[MACE-MPA-0 (machine-learned potential)] LaFe2AsN (Cmcm): VRH shear modulus G = 45.56 GPa, Young's modulus (Voigt–Reuss–Hill average) = 115.4 GPa, Poisson's ratio from the Hill-averaged bulk and shear moduli = 0.267, longitudinal wave velocity of the polycrystalline aggregate = 4.283 km s⁻¹, transverse elastic wave velocity in the polycrystal = 2.417 km s⁻¹, elastic Debye temperature θD = 328.5 K
[N12-SX] HgVO3 (P-1), nanosheet, 2 layers: computed bandgap energy = 3.2 eV
[r²SCAN] TiZr2N (C2/m): length of lattice vector a = 5.268 Å, unit-cell parameter b = 9.968 Å, c-axis lattice parameter = 3.325 Å, crystal density = 5.989 g/cm³, mean distance to the closest neighbouring atom = 2.150 Å, average distance from Ti to its 2 nearest neighbors = 2.044 Å
[HSE06] stannite CCdTS (I-42m), platinum-on-tin substitution (Pt(Sn)), 1 in 5 (remark: doubtful: it includes the strain energy of another functional's geometry): substitution energy = 2.5 eV
[BEEF-vdW] HfZrCoSi2 (010) surface (C2/m), 7.7 Å film: electronic DOS in a window of about ±0.2 eV centered on the Fermi energy = 0.945 states/eV per atom
[r²SCAN50] HgZn2SSe2 (P3m1), lithium-on-mercury substitution (Li(Hg)), 1 in 4 (remark: doubtful): computed width of the largest electronic gap close to EF = 2.922 eV, net magnetic moment of the simulation cell (spin only) = 0.000 Bohr magnetons, largest atomic spin magnetic moment = 0.000 Bohr magnetons
[PBEsol] InAl5As3Sb3 (P3m1), neutral aluminum-on-antimony antisite (Al(Sb)) (site 1 of 3), 36-atom cell (remark: doubtful: the moment doesn't fit the electron count, so bands are partly filled on this k-mesh): net magnetic moment of the simulation cell (spin only) = 0.667 Bohr magnetons, largest atomic spin magnetic moment = 0.049 Bohr magnetons
[HSE06] Ag2HfCl6, sheet: electron affinity = 3.8 eV
[PET-OMat-S (machine-learned potential)] Sr2MgBi2 (Cmc2_1): VRH shear modulus G = 15.04 GPa, Young's modulus (Voigt–Reuss–Hill average) = 37.84 GPa, Poisson's ratio from the Hill-averaged bulk and shear moduli = 0.258, longitudinal wave velocity of the polycrystalline aggregate = 2.869 km s⁻¹, transverse elastic wave velocity in the polycrystal = 1.638 km s⁻¹, elastic Debye temperature θD = 163.2 K
[r²SCAN] TaNiSi (Pnma), neutral Si-on-Ni antisite, 24-atom cell: mean outward relaxation of the nearest neighbours around the defect = 0.109 Å, largest atomic shift in the host crystal = 0.272 Å
[MACE-MPA-0 (machine-learned potential)] wadsleyite (magnesium orthosilicate), boron-on-silicon substitution (B(Si)), 1 in 4: substitution energy = 3.1 eV
[TASK] UReB4 (Cmmm), niobium-on-uranium substitution (Nb(U)), 1 in 4: electronic DOS in a window of about ±0.4 eV centered on the Fermi energy = 0.520 states/eV per atom